Computed values

## ZrZn5 in Cmmm
PET-MAD-S 1.6 (machine-learned potential) results
ΔEf: -0.23 eV/atom